DFT results

According to PET-OMAD-S (machine-learned potential), a neutral iridium antisite on the molybdenum site in tetragonal Ti4MoIr3 (I4/mmm) (32-atom cell, μi = μi(pure element)) has an energy of formation of -0.21 eV.
According to GGA-PBEsol, rhombohedral RbPdF6 (R-3m) has a formation energy from the elements of -1.64 eV per atom.
According to MACE-MPA-0 (machine-learned potential), a neutral strontium monovacancy in orthorhombic SrTcO3 (Imma) (30-atom cell, μi = μi(pure element)) has an energy of formation of 4.28 eV.
According to r2SCAN+rVV10, the B2 ScCo (110) surface (slab thickness = 8.7 Å) (remark: doubtful) has a workfunction of 4.22 eV.
According to HSE06, the monoclinic Sc2Te3 (010) surface (P21/m) (slab thickness = 10.1 Å) has an EA of 4.25 eV.
According to LDA, rhombohedral MnNi3TeSe3 (R3m) (remark: doubtful: it includes the strain energy of another functional's geometry) has a formation energy from the elements of -0.23 eV per atom.
According to HSEsol, the hexagonal KHBr2 (11-20) surface (P63/mmc) (slab thickness = 5.1 Å) has an ionization energy of 7.71 eV.
At the SevenNet-l3i5 (machine-learned potential) level, a neutral interstitial hydrogen atom in hexagonal Mn6Ga5 (P63/mmc) (44-atom cell, Ga-rich growth conditions) shows an energy of formation of 0.33 eV.
According to HISS, a neutral selenium antisite on the tellurium site (site 3 of 6) in trigonal Bi4Sb2Se3Te6 (P3m1) (60 atoms per supercell) has a computed largest gap near EF of 0.693 eV and a computed ε(lowest unoccupied) − ε(highest occupied) of 0.693 eV.
At the GGA-PBEsol level, the cubic NaCaCoH6 (110) surface (F-43m) (slab thickness = 7.3 Å) shows an E_surf of 0.62 J m⁻².
According to MS1, substitutional scandium on the platinum site in 1T-PtSe2 (sublattice concentration 1/9) (remark: doubtful: it includes the strain energy of another functional's geometry) has a substitutional energy of -2.71 eV.
According to r²SCAN, B substituting for C (site 7 of 8) in HfTiC2 (R3m) (12.5% B) has an electronic DOS in a window of about ±0.4 eV centered on the Fermi energy of 0.157 states/eV per atom.
According to HISS, the orthorhombic InCu3O2 (010) surface (Cmce) (slab thickness = 11.0 Å) (remark: doubtful: it includes the strain energy of another functional's geometry) has an E_surf of 0.13 J m⁻².
According to GGA-PBEsol, triclinic Pb5Sn2S7 (P-1) has a lowest Γ-point phonon frequency excluding acoustic modes (imaginary reported as negative) of -49.65 cm⁻¹.
At the PBEsol+DMFT level, the hexagonal Y2RuIn3 (10-10) surface (P63/mmc) (slab thickness = 5.0 Å) shows a computed band-gap energy of 0.00 eV.
According to LDA, the cubic MgZrPtAg (110) surface (F-43m) (slab thickness = 9.3 Å) has a workfunction of 3.92 eV.
According to r²SCAN, rhombohedral SrCaIr3Rh (R3m) has a volumetric mass density of 12.10 g/cc, a mean distance to the closest neighbouring atom of 2.833 Å, a lattice constant a of 5.344 Å, a cell parameter along the c axis of 13.44 Å, a mean nearest-neighbour (NN) distance of strontium for a coordination number of 16 of 3.196 Å and a mean nearest-neighbour (NN) distance of calcium for a coordination number of 16 of 3.195 Å.
At the AM05 level, tetragonal In3SbSe2 (I4/mmm) (remark: doubtful) shows an electronic DOS in a window of about ±0.4 eV centered on the Fermi energy of 0.305 states/eV per atom.
At the GGA-PBEsol level, a (10-10) film of La6In2Sb (about 8 Å thick (on the ordered crystal's own axes), with Zn for the outermost In) shows an electronic DOS in a window of about ±0.2 eV centered on the Fermi energy of 1.671 states/eV per atom.
According to GGA-PBEsol, rhombohedral Au6InBi5 (R32) (remark: doubtful) has a formation energy referenced to the P63/mmc phases of AuBi and AuIn of 7.175 meV atom⁻¹.
At the MACE-MPA-0 (machine-learned potential) level, Cs4Pd2TeSe3 (Pm) shows a Debye temperature from elastic wave velocities of 143.6 K.
According to HSE06, the trigonal CsInBiH (11-20) surface (P3m1) (slab thickness = 9.5 Å) has an ionization energy of 3.93 eV.
According to HSE06, a neutral O interstitial in Hf4GaSnN2 (P-6m2) (32-atom cell, from the pure elements) (remark: doubtful: it includes the strain energy of another functional's geometry) has an energy of formation of -2.79 eV.
At the MACE-MPA-0 (machine-learned potential) level, orthorhombic Ta3V2Pd (Cmmm) shows a formation energy from the elements of -0.10 eV per atom.
At the LDA level, the orthorhombic K2Pd3Te4 (001) surface (Fmmm) (slab thickness = 6.7 Å) shows an ionization energy of 3.69 eV.
According to LDA, the monoclinic Y2Sc5N7 (001) surface (C2/m) (slab thickness = 14.3 Å) (remark: doubtful: it includes the strain energy of another functional's geometry) has an E_surf of 2.03 J m⁻².
According to WC, orthorhombic BaLaAs (Fmmm) has an atomic volume of 32.4 Å3/atom.
According to HSE06, orthorhombic BaPd2Ga (Pmmn) has an electronic DOS in a window of about ±0.4 eV centered on the Fermi energy of 0.322 states/eV per atom.
According to HSE06, Ag substituting for Pt in LaPt4Zn (F-43m) (1 in 16) (remark: doubtful: this method may have relaxed the cell to another structure than the given one) has an electronic DOS in a window of about ±0.4 eV centered on the Fermi energy of 0.278 states/eV per atom.
According to r²SCAN, the orthorhombic LiCaAs (001) surface (Pnma) (slab thickness = 7.8 Å) has an EA of 1.68 eV.
At the PET-OMat-S (machine-learned potential) level, the orthorhombic NbRhPt3 (001) surface (Cmcm) (slab thickness = 7.7 Å) shows an E_surf of 2.25 J m⁻².
At the HISS level, orthorhombic HfZr2Ru3Co3Al3 (Imm2) shows an atomic volume of 14.2 Å3/atom.